CuAl7 (P4/mmm), Mn substituting for Cu, 1 in 8; HSE06; density of states within about 0.4 eV of the Fermi level: 0.314 states/eV per atom; spin polarisation near the Fermi level: -0.76 %; largest spin moment on one atom: 4.034 μB
HfNbN (P4/nmm); SG4; density of states within about 0.4 eV of the Fermi level: 0.489 states/eV per atom
Pt9LiAg2 (P-3m1); r2SCAN; density of states within about 0.4 eV of the Fermi level: 0.733 states/eV per atom; energy of mixing from Pt3Ag and Pt3Li in the Pm-3m structure: 12.55 meV/atom
Ti2VO6 (C222); PBEsol; density of states within about 0.4 eV of the Fermi level: 0.327 states/eV per atom; spin polarisation near the Fermi level: 67.10 %; largest spin moment on one atom: 0.566 μB
TaW3SSe7 (Cm), V_Se^{×} defect (site 3 of 7), supercell size: 24 atoms; GFN1-xTB (tight binding); density of states within about 0.4 eV of the Fermi level: 0.103 states/eV per atom
Ir4AgRh2 (Amm2); BEEF-vdW; density of states within about 0.4 eV of the Fermi level: 1.200 states/eV per atom
Sc5InAl2 (I4/mcm); r2SCAN+SOC; density of states within about 0.4 eV of the Fermi level: 0.921 states/eV per atom
MnFe5Ni6 (P4/mmm), Co_Ni defect (site 1 of 3), dopant: Co, 16.7%; PBEsol (remark: doubtful: it relaxed to a cell whose proportions differ from the given one's by over 8%); density of states within about 0.4 eV of the Fermi level: 1.091 states/eV per atom; spin polarisation near the Fermi level: -3.82 %; net spin moment of the cell: 17.45 μB; largest spin moment on one atom: 2.556 μB
LaRhSn5 (P4/mmm), Rh_La^{×} defect, supercell size: 28 atoms; r2SCAN+SOC; density of states within about 0.4 eV of the Fermi level: 0.418 states/eV per atom
Nb2CoSi2 (C2/m); HSEsol; density of states within about 0.4 eV of the Fermi level: 0.359 states/eV per atom
CoPtNiSi6 (P3m1), neutral Ni vacancy, 36-atom cell; LDA; density of states within about 0.4 eV of the Fermi level: 0.254 states/eV per atom
SrCu4As2 (P42/mnm); r2SCAN-L; density of states within about 0.4 eV of the Fermi level: 0.239 states/eV per atom
Zr4AuC2As (P-6m2), Ta_Zr defect (site 2 of 2), sublattice concentration 1/16; SCAN+rVV10; density of states within about 0.4 eV of the Fermi level: 0.491 states/eV per atom
Ba2Cu3O5 (C2/m), Zn_Cu defect (4-fold site), sublattice concentration 1/15; r2SCAN+rVV10; density of states within about 0.4 eV of the Fermi level: 0.280 states/eV per atom
Zr3TiMoC5 (Cm), V_C^{×} defect (site 3 of 5), supercell size: 30 atoms; HSE06; density of states within about 0.4 eV of the Fermi level: 0.215 states/eV per atom
La4PdZn (P4/mcc); HSE06 (remark: doubtful: it relaxed to a cell whose proportions differ from the given one's by over 8%); density of states within about 0.4 eV of the Fermi level: 1.048 states/eV per atom
Sr2AuAl7 (P4mm), Sr_i^{×} defect, supercell size: 40 atoms; r2SCAN; density of states within about 0.4 eV of the Fermi level: 0.280 states/eV per atom
Hf4Ir3Cu (I4/mmm); PBEsol; density of states within about 0.4 eV of the Fermi level: 0.614 states/eV per atom
BaMg (Pmma); PBEsol; density of states within about 0.4 eV of the Fermi level: 0.990 states/eV per atom; shear modulus (Hill average): 10.28 GPa; Young's modulus (Hill average): 25.90 GPa; Poisson's ratio (Hill average): 0.260; longitudinal speed of sound in a polycrystal: 3.046 km/s; transverse speed of sound in a polycrystal: 1.735 km/s
Sr2Ag3InGa4 (P-4m2); rev-vdW-DF2; density of states within about 0.4 eV of the Fermi level: 0.464 states/eV per atom
V3Mo5N8 (P-3m1), Cl_N defect (next to 3 Mo and 3 V), sublattice concentration 1/16; r2SCAN+D3(BJ)-ATM; density of states within about 0.4 eV of the Fermi level: 0.427 states/eV per atom
cubic TiAl3, Nb_Ti defect, sublattice concentration 1/8; HSE06; density of states within about 0.4 eV of the Fermi level: 0.447 states/eV per atom
Mn2IrRhCo2Al2 (P-4m2), Mn_Rh^{×} defect, supercell size: 32 atoms; BEEF-vdW (remark: doubtful); density of states within about 0.4 eV of the Fermi level: 0.544 states/eV per atom; spin polarisation near the Fermi level: 72.79 %; net spin moment of the cell: 30.11 μB; largest spin moment on one atom: 3.022 μB
Ca2SnBiO6 (R3), Ca_i^{×} defect, supercell size: 30 atoms; PBEsol (remark: doubtful: the average over energy may be far from the value at the Fermi level itself, and can even change the other way); density of states within about 0.4 eV of the Fermi level: 0.102 states/eV per atom
CoPt4Ni4 (I4/mmm); r2SCAN; density of states within about 0.4 eV of the Fermi level: 1.005 states/eV per atom; spin polarisation near the Fermi level: -59.56 %; largest spin moment on one atom: 2.145 μB
V2GaC (P63/mmc), Nb substituting for V, 1 in 16; PBEsol; density of states within about 0.4 eV of the Fermi level: 0.556 states/eV per atom
PdTi2Ge2 (P4/mbm); MGGAC; density of states within about 0.4 eV of the Fermi level: 0.624 states/eV per atom
ZrNbMo (Imma), neutral Mo-on-Zr antisite, 36-atom cell; rev-vdW-DF2; density of states within about 0.4 eV of the Fermi level: 0.980 states/eV per atom
La3Pd4 (R-3), Ba substituting for La, 1 in 12; HSE06; density of states within about 0.4 eV of the Fermi level: 0.469 states/eV per atom
Sr2Au4ZnAl3 (P-4m2), Ag_Au defect (site 2 of 3), dopant: Ag, 5%; PBEsol; density of states within about 0.4 eV of the Fermi level: 0.489 states/eV per atom
CrB-type ScSi (Cmcm), Ti_Sc defect, sublattice concentration 1/14; r2SCAN-L; density of states within about 0.4 eV of the Fermi level: 0.532 states/eV per atom
Y3NiAl3 (P-1), Au_Ni defect, sublattice concentration 1/4; PBEsol (remark: doubtful: the average over energy may be far from the value at the Fermi level itself, and can even change the other way); density of states within about 0.4 eV of the Fermi level: 0.927 states/eV per atom